Calculated properties

At the DD-PBE0 level, O interstitial in amorphous InGaZnO<sub>4</sub> (at a site where it rests at charge 0 as a peroxide ion, with O bonded to In at 2.12 Å, In at 2.16 Å, and O bonded to In at 2.11 Å, Fermi level at the conduction band minimum, against ½O2) (remark: a learned potential made the glass; not checked against measurements, and a related check on crystals missed; a single hole may be bound too weakly; one site in one model) shows a formation energy (charge -1) of -0.41 eV.
At the r2SCAN+rVV10 level, a surface Pt atom (bonded to H and 9 Pt; level with the adsorbate-free surface's top heavy atom; one of 3 alike) beside the adsorbed product of the step RuCp2 → C10H9Ru* + H* (RuCp2 dissociates at a C-H bond of a ring) on pristine platinum (111) substrate (adsorbate coverage of 0.94 per nm²) (remark: the program warned about the relaxation's electronic state; the product may have lower forms) shows a bond length Pt-H of 1.84 Å, a shortest bond length Pt-Pt of 2.73 Å and a longest bond length Pt-Pt of 2.88 Å.
According to ωB97M-V//ωB97X-D3(BJ), the gas-phase ion-pair formation e⁻ + Zr(NEtMe)2 → Zr(NEtMe)⁻ + NEtMe⁺ (rearranged) + e⁻ (remark: not checked against measurements; a ground state's spin is unsure; spin-contaminated) has a thermochemical threshold energy at 0 K of 8.53 eV.
According to ωB97X-D3(BJ), gaseous SiH(NiPr2) (name: (diisopropylamido)hydridosilicon) has a zero-point energy of 5.582 eV.
According to ωB97X-D3(BJ), the transition state of the gas-phase ligand exchange MoCp(CO)2(NO) + AlH3 → MoH(CO)2(NO) + AlH2Cp (singlet PES, step 1/2) has a Mo-C distance (bond that the reaction breaks) of 2.40 Å, a Mo-C Mayer bond order (bond that the reaction breaks) of 1.37, a Al-H distance (bond that the reaction breaks) of 1.60 Å, a Al-H Mayer bond order (bond that the reaction breaks) of 0.72, a Mo-H distance (bond that the reaction forms) of 2.37 Å and a Mo-H Mayer bond order (bond that the reaction forms) of 0.17.
According to r2SCAN+rVV10//rev-vdW-DF2, adsorbed H atom on CN-precovered Ir(111), CN precoverage 6.8 × 10¹⁴ cm⁻² (in-plane cell area 1.03 nm²) (remark: the same calculation in rev-vdW-DF2 missed its lab check on clean surfaces; the layer rearranges into a higher form than its reference, and a lower one may exist; the search may have missed a lower arrangement of the layer) has a formation energy (against H2(g)) of -0.18 eV and a change in adsorption energy from the clean surface (positive if weaker) of 0.44 eV.
According to transition-state theory on rev-vdW-DF2//r2SCAN+rVV10, the reaction C2H3O2* + H2 → AcOH + H* at a full inhibitor layer of acetic acid (bound by AcOH + OH* → C2H3O2* + H2O; 4.1 per nm²) on amorphous TiO<sub>2</sub> with 4.1 OH per 100 Å² of surface (surface cell area 1.46 nm², p = 10 Pa) (remark: r2SCAN+rVV10 missed its lab check on layers' densities and losses; a higher saddle may lie on the way; one patch of a glass that a learned potential made; the loss may only thin the layer) has a log10 of the net rate per site in s⁻¹, ignoring competing reactions (150 °C) of -18.8, a log10 of the net rate per site in s⁻¹, ignoring competing reactions (250 °C) of -13.7, a log10 of the net rate per site in s⁻¹, ignoring competing reactions (350 °C) of -10.4 and a log10 of the net rate per site in s⁻¹, ignoring competing reactions (450 °C) of -8.1.
According to r2SCAN+rVV10, polar orthorhombic Hf<sub>0.75</sub>Zr<sub>0.25</sub>O<sub>2</sub> (S.G. 29, Pca21), 4.69% O site vacancies, uncompensated (unstressed, one Hf<sub>24</sub>Zr<sub>8</sub>O<sub>61</sub> SQS, +P to −P along the lowest unconstrained path located, 32 f.u. switched) (remark: the saddle is unconfirmed) has a volume per cation site (at the transition state) of 32.79 Å³ and a theoretical band gap (at the transition state) of 1.35 eV.
At the harmonic transition-state theory on rev-vdW-DF2 level, the reaction Ti(Cp)* → Ti* + (Cp)* on Si-terminated C49-TiSi2(021) (axes a < c < b) (remark: this method missed its lab check on barriers; no saddle, and the path may rise further) shows a log10 of the forward rate constant in s⁻¹ (200 °C) of -12.2, a log10 of the forward rate constant in s⁻¹ (300 °C) of -7.8, a log10 of the forward rate constant in s⁻¹ (400 °C) of -4.7 and a log10 of the backward rate constant in s⁻¹ (300 °C, per site at unit coverages) of 9.5.
According to r2SCAN+rVV10, F2 adsorbed on fluorinated monoclinic HfO2(001), with 7.6 bridging F per nm² (coverage 0.95 per nm², intact) (remark: one of several forms of this termination; the surface is metastable, as it has a lower form; at best metastable, as a reacted form is lower in r2SCAN+rVV10) has a net Bader charge on the adsorbate of -0.01 e and a vacuum level shift on adsorption of -0.17 eV.
According to r2SCAN+rVV10, the reaction [CHO2]* + Hf(NMe2)4 → NMe2* + [CHO2]Hf(NMe2)3* (Hf(NMe2)4 = tetrakis(dimethylamido)hafnium) at a full inhibitor layer of HCOOH (bound by HCOOH → CHO2* + ½ H2; 7.6 per nm²), less one molecule per cell, on bare Ru(0001) (1.57 nm² cell) (remark: not checked against measurements; from a constrained structure, not a true saddle) has a transition-state energy (relative to the separated reactants) of 0.48 eV and an activation barrier (from the adsorbed state) of 1.44 eV.
At the PBEsol on HSE06 geometries level, N on Si's site next to Sn on Si's site in diamond cubic Si [Fd-3m] (charge 0, spin 1/2, about C3v symmetry, nucleus: Si with 1 N at 1.87 Å and 3 Si at 2.36 to 2.43 Å, 3.61 Å from the atom with the most spin, mean of 3 alike) shows a net spin on the atom (in its Voronoi cell) of 0.034 electrons.
At the HSE06 on r2SCAN geometries level, an O atom (bonded to 4 In; 3.67 Å from the defect) at an O vacancy (charge +2; the missing O was bonded to 4 In; nearest metals In at 2.1 Å, In at 2.2 Å, In at 2.9 Å, In at 3.0 Å and In at 3.9 Å) in In<sub>2</sub>O<sub>3</sub> in the amorphous phase (remark: such values missed their lab check; a learned potential made the glass) shows a quadrupole coupling C_Q of ¹⁷O of 3.76 MHz.
According to r2SCAN+rVV10//rev-vdW-DF2, the formation of Mo(CO)5* and CO* from Mo(CO)6* on (10-11)-oriented hexagonal MoSi2 with a terminating Si layer (remark: this method puts whole depositions too far uphill; the surface itself rearranges) has a reaction energy (each species adsorbed separately) of -1.99 eV.
According to r2SCAN+rVV10, one CO2 molecule in phosphosilicate glass with one P to eight Si (modelled as Si32P4O74) (at one cell's lowest site, centred 2.98 Å from the nearest atom of the undisturbed glass, closest contact C to O 2.97 Å, at rest) (remark: the glass is a bond-switching model) has a harmonic wavenumber of the guest with the glass held still (highest mode) of 2400 cm-1, a harmonic wavenumber of the guest with the glass held still (2nd highest mode) of 1350 cm-1, a harmonic wavenumber of the guest with the glass held still (3rd highest mode) of 640 cm-1, a harmonic wavenumber of the guest with the glass held still (4th highest mode) of 640 cm-1, a harmonic wavenumber of the guest with the glass held still (5th highest mode) of 100 cm-1 and a harmonic wavenumber of the guest with the glass held still (6th highest mode) of 90 cm-1.
At the HSE06 on r2SCAN geometries level, Te_O at the (0001) I1 stacking fault in zinc(II) oxide (ZnO) [P6<sub>3</sub>mc] (q = 0) (remark: not checked against measurements) shows a segregation energy (on the site nearest the fault plane, negative if bound) of -0.094 eV and a segregation energy (on the lowest site near the fault, negative if bound) of -0.111 eV.
At the ωB97M-V/SMD//B3LYP-D4 with no outer waters level, the aqueous conversion of [Hf(C3H4O3)(OH)2(H2O)3] (pentagonal bipyramidal, singlet, ligand bound by 1 alcohol O and 1 carboxyl O) to [Hf(C3H4O3)(OH)2(H2O)2] (octahedral, singlet, ligand bound by 1 alcohol O and 1 carboxyl O) (balanced by liquid water; ligand, in any protonation state: L-lactate) (remark: not checked against measurements) shows a standard Gibbs energy change at 25 °C of -12.9 kJ/mol.
At the PBEsol on r2SCAN+rVV10 geometries level, the rutile phase of TiO<sub>2</sub> ((100) film clamped to the lattice of RuO2, space group Pnn2, the ideal rutile cell's axes) (remark: not checked against measurements) shows a mean Born effective charge of Ti along a of 6.43 e, a mean Born effective charge of Ti along b of 6.23 e, a mean Born effective charge of Ti along c of 6.66 e, a mean Born effective charge of O along a of -3.21 e, a mean Born effective charge of O along b of -3.12 e and a mean Born effective charge of O along c of -3.33 e.
According to LAK on r2SCAN geometries, an O atom (bonded to 4 In at 2.08 to 2.27 Å) in amorphous In-Ga-Zn oxide (In:Ga:Zn = 10:1:1) (defect-free, quenched sample 1) (remark: such values missed their lab check; a learned potential made the glass) has a quadrupole coupling C_Q of ¹⁷O of 1.90 MHz.
At the r2SCAN+rVV10 level, HNMe2 adsorbed on bare TiN(100) (molecularly adsorbed at 0.86 per nm²) shows a deformation energy of the surface of 0.08 eV, a deformation energy of the adsorbate of 0.02 eV, an interaction energy of the deformed adsorbate and surface of -1.25 eV and a nonlocal dispersion term of the adsorption energy of -0.33 eV.
According to r2SCAN-D4//ωB97X-D3(BJ), the gas-phase silylation Cu(acac)2 + Si2H6 → Cu(SiH3)(acac) + SiH3OC(CH3)(CHC(CH3)(O)) (acac: acetylacetonate) (remark: not checked against measurements) has a reaction enthalpy at 298 K of 88.6 kJ/mol.
At the harmonic transition-state theory on RPBE//rev-vdW-DF2 level, the reaction SiF2N(CH3)2* → N(CH3)2* + SiF2* on Ru/Si-terminated CsCl-type RuSi(110) shows a log10 of the forward rate constant in s⁻¹ (200 °C) of 4.1, a log10 of the forward rate constant in s⁻¹ (300 °C) of 5.8, a log10 of the forward rate constant in s⁻¹ (400 °C) of 7.1 and a log10 of the backward rate constant in s⁻¹ (300 °C, per site at unit coverages) of 11.8.
According to DD-RSH-CAM, Sb replacing In (Sb<sub>In</sub>) in In<sub>3</sub>AlAs<sub>4</sub> [P-43m] (atomically ordered alloy) has a distance from the Sb atom to its nearest neighbour, As (charge +2) of 2.62 Å, a displacement of the Sb atom from the lattice site (charge +2) of 0.01 Å, a distance from the Sb atom to its nearest neighbour, As (charge 0) of 2.75 Å and a displacement of the Sb atom from the lattice site (charge 0) of 0.01 Å.
At the ωB97M-V//r2SCAN+rVV10 level, the reaction SiH2(g) + CH3* → CH2(SiH3)* (insertion in a surface bond) at a surface Si atom on otherwise H-passivated 4H-SiC(0001) (neighbouring Si site occupied by H, cell area 0.98 nm²) (remark: not checked against measurements) shows an activation barrier (from the adsorbed state) of 1.07 eV and a reverse barrier of 3.13 eV.